Calculated properties

| formula | symmetry | case | functional | remark | result |
|---|---|---|---|---|---|
| Chevrel-phase Mo6PuSe8 | R-3 | - | DFT (r2SCAN) | the magnetic order is undecided | net magnetization 0.00 Bohr magnetons per atom |
| Be8S5Se3 (110) | P-4 | - | DFT (r2SCAN) | - | γ_surf 0.64 J m-2 |
| Ba4CsKO5 | P2/m | - | G0W0 from r2SCAN | - | quasi-particle gap from single-shot GW 2.65 eV |
| BiLaMg17O20 | P21/m | - | r2SCAN+U | - | calculated band gap 1.57 eV |
| Al2Li2Pt (0001) | R-3m | - | DFT (r2SCAN) | - | γ_surf 0.76 J m-2 |
| AsCoHf | F-43m | H_i defect | DFT (r2SCAN) | - | binding energy of a single interstitial H atom -1.50 eV; relaxation volume Ω_rel of an interstitial hydrogen atom 4.5 Å3; change in total magnetic moment of the cell on adding one H atom 0.96 μ_B |
| Ge2Li3S8Y7 | P-1 | - | DFT (r2SCAN) | - | net magnetization 0.00 Bohr magnetons per atom |
| Ag8Sb6O19 | I23 | - | DFT (r2SCAN) | - | mean atomic volume 12.7 A^3/atom |